DFT results

[r2SCAN+rVV10] a shorted capacitor of polar (Pca21) Hf0.5Zr0.5O2 (001) between Ti-ended TiN(111) electrodes, 8 cation planes thick, ordered alloy, rock-salt TiN strained to fit the film, abrupt single-domain model, polarization counted from cubic fluorite, with Pt in place of the metal of the electrode's first plane at its top interface, polarized toward the top interface (remark: not checked against measurements; an electrode reconstructed): zero-field out-of-plane polarisation of the structure at the film centre, referenced to the cubic fluorite phase = 69.0 μC/cm2, D at the film center = 73.5 μC/cm2, relative change in out-of-plane lattice spacing from bulk to film center at the same in-plane lattice = -0.6 %
[r2SCAN+rVV10] shorted MIM capacitor with a wurtzite Al0.67Sc0.33N(0001) dielectric and Mo(110) electrodes, 8 cation planes thick, ordered alloy with zigzag chains of the rarer cation, bcc Mo strained to fit the film, abrupt single-domain model, with 1/3 N removed for each outermost cation at its top interface, polarized away from the top interface (remark: not checked against measurements): zero-field out-of-plane polarisation of the structure at the film centre, referenced to the layered hexagonal structure = 109.7 μC/cm2, D at the film center = 111.5 μC/cm2, relative change in out-of-plane lattice spacing from bulk to film center at the same in-plane lattice = 0.4 %, average out-of-plane polar off-centering of cations relative to anions in the bulk = 0.50 Å
[r2SCAN+rVV10] short-circuited capacitor of tetragonal P4mm PbZr0.5Ti0.5O3(001) with TiN(001) electrodes, 17 cation planes thick, ending in (Zr,Ti)O2, ordered alloy, rock-salt TiN strained to fit the film, abrupt single-domain model (remark: not checked against measurements; the electrode is strained by up to 5.5%; carriers spilled into the film in r2SCAN+rVV10, so barriers and fields reflect a pinned band edge, not the interface): normal component of the zero-field polarisation for the structure at the film's mid-thickness = 79.3 μC/cm2, D at the film center = 78.3 μC/cm2
[r2SCAN+rVV10] short-circuited Pt/BaTiO3/Pt heterostructure (tetragonal P4mm film, all layers (001)-oriented), BaO-terminated film, 17 cation planes, fcc Pt electrodes clamped to the film lattice, abrupt monodomain model, top interface with a full layer of Pb on the outermost cation sites, polarization pointing into the top interface (remark: not checked against measurements): normal component of the zero-field polarisation for the structure at the film's mid-thickness = 32.9 μC/cm2, D at the film center = 32.8 μC/cm2, relative change in out-of-plane lattice spacing from bulk to film center at the same in-plane lattice = -0.3 %, average out-of-plane polar off-centering of cations relative to anions in the bulk = 0.14 Å
[r2SCAN+rVV10] shorted PbTiO3 FeCAP (P4mm phase, (001) orientation) with RuO2-terminated SrRuO3(001) on both sides, 17-cation-plane film, PbO termination, cubic perovskite SrRuO3 electrodes coherently strained to the film, sharp single-domain model, top terminal cation plane fully Ca-substituted, polarization pointing up, toward the top interface (remark: not checked against measurements; a band edge is near the Fermi level in r2SCAN+rVV10, so carriers may spill into the film): normal component of the zero-field polarisation for the structure at the film's mid-thickness = 63.1 μC/cm2
[r2SCAN+rVV10] (0001)-oriented wurtzite-type Ga0.67Sc0.33N between Hf(0001) electrodes at zero bias, thickness: 8 cation planes, alloy ordering: zigzag chains of the minority cation, electrodes: hcp Hf strained to the film, domain state: single (remark: not checked against measurements; an interface reacted): zero-field out-of-plane polarisation of the structure at the film centre, referenced to the layered hexagonal structure = 117.6 μC/cm2, relative change in out-of-plane lattice spacing from bulk to film center at the same in-plane lattice = 0.0 %
[r2SCAN+rVV10] short-circuited W(110)/Hf0.5Zr0.5O2(001)/W(110) capacitor with a polar Pca2_1 film, 8 cation planes thick, ordered alloy, bcc W strained to fit the film, abrupt single-domain model, polarization relative to cubic fluorite, Ru replacing the metal in the top electrode's first plane, P pointing toward the top interface (remark: not checked against measurements; an electrode reconstructed): zero-field out-of-plane polarisation of the structure at the film centre, referenced to the cubic fluorite phase = 62.2 μC/cm2, D at the film center = 64.5 μC/cm2, relative change in out-of-plane lattice spacing from bulk to film center at the same in-plane lattice = -0.4 %